DFT results

## cubic Y2O3 [Ia-3], interstitial O next to interstitial O, charge -1, spin 1/2, about C1 symmetry, nucleus: Y with 7 O at 2.26 to 2.36 Å, 2.26 Å from the atom with the most spin
PBEsol on HSE06 geometries results
remark: this charge is never the stable one; the isotropic part lacks core polarization
isotropic hyperfine constant a of yttrium-89: 6.22 MHz
⁸⁹Y dipolar hyperfine coupling constant T (A∥ = A$_{iso}$ + 2T): -0.62 MHz